crystal	space group	system	theory	remark	result
Cu2ZnI4	I-42m	-	DFT-PBEsol	without LO-TO splitting	highest zone-center phonon frequency 175 cm-1
Rb2Ba3Cu2Sb2S10	C2/m	neutral H interstitial, 38-atom cell, from the pure elements	DFT-HSE06	doubtful: it includes the strain energy of another functional's geometry	formation energy 1.06 eV
Sn₂Te₃	No. 166	Br replacing Te (3-fold site), 1 in 21	DFT (LDA)	-	density of states within about 0.4 eV of the Fermi level 0.500 states/eV per atom
Mg2Si	Fm-3m	Nb substituting for Mg, 6.25% Nb	r2SCAN+rVV10	doubtful: the moment doesn't fit the electron count, so bands are partly filled on this k-mesh	net spin moment of the cell 2.781 μB; largest spin moment on one atom 1.616 μB
ZnCrAlS₄	No. 74	Ga replacing Al, 1 in 4	DFT-PBEsol	-	substitution energy 1.39 eV
Ti₂RhC	No. 166	neutral Rh vacancy, 28-atom cell	DFT-HSE06	-	density of states within about 0.4 eV of the Fermi level 0.457 states/eV per atom
PbZrO₃ (010) surface	No. 14	11.1 Å film	DFT-HSE06	-	ionization energy 5.62 eV
Li₂H₆PtO₆	No. 147	-	rev-vdW-DF2	-	formation energy -1.24 eV/atom
Ag₂CdSiSe₂Te₂	No. 42	Bi replacing Te, 1 in 8	DFT-r2SCAN	-	computed widest gap near the Fermi level 0.235 eV; computed gap between filled and empty levels 0.000 eV
Mg₃ZrCu₄	No. 166	Mo replacing Zr, 1 in 4	r2SCAN+SOC	-	density of states within about 0.4 eV of the Fermi level 0.417 states/eV per atom
HfZrMo	I4mm	(100) surface, 6.7 Å film	DFT-PBEsol	-	density of states within about 0.2 eV of the Fermi level 1.458 states/eV per atom
ordered In₀.₅Al₀.₅P₀.₂₅Sb₀.₇₅	No. 115	neutral antisite Al on the P sublattice, 32-atom cell, from the pure elements	DFT-HSE06	doubtful: it includes the strain energy of another functional's geometry	formation energy 2.51 eV
TlAsTe₂ (112̄0) surface	No. 160	10.4 Å film	r2SCAN+rVV10	-	surface energy 0.34 J/m2
ScInGa₂Al₃N₇	No. 8	-	MACE-MPA-0 (machine-learned potential)	-	volume 12.1 Å³/atom
CsHg2TlSe4	I222	-	DFT-PBEsol	-	onset of strong absorption (10 per μm) 1.913 eV; refractive index at 193 nm 1.715; extinction coefficient at 193 nm 1.534
AlB2-type UB₂	-	La replacing U, 1 in 12	DFT-PBEsol	-	substitution energy 1.92 eV
ordered K₂LiAl₀.₅Ga₀.₅P₂	No. 23	-	DFT-PBEsol	-	computed band gap 1.67 eV
CoCuAl₂	No. 225	Zn replacing Cu, 1 in 8	DFT-PBEsol	-	density of states within about 0.4 eV of the Fermi level 0.510 states/eV per atom
Ga₃AlN₃P	No. 6	O replacing N (site 1 of 3), 1 in 12	PBEsol+D3	doubtful: it includes the strain energy of another functional's geometry	substitution energy -1.28 eV
Y₃Pt₂Au₃	No. 157	neutral Au interstitial, 24-atom cell, from the pure elements	rVV10	doubtful: it includes the strain energy of another functional's geometry	formation energy 0.52 eV
HfCoPtIn	R3m	Hg substituting for In, 1 in 8	DFT-HSE06	doubtful: it includes the strain energy of another functional's geometry	substitution energy 1.09 eV
Y2Ni2Si	C2/m	-	DFT-PBEsol	-	volume 17.3 Å³/atom
HfNb₂Si₂C₅	No. 8	Ta replacing Nb (site 2 of 2), 1 in 6	DFT-r2SCAN	-	density of states within about 0.4 eV of the Fermi level 0.302 states/eV per atom
VCuGa₂	No. 123	neutral antisite Ga on the vanadium sublattice, 32-atom cell, from the pure elements	DFT-r2SCAN	-	formation energy 2.73 eV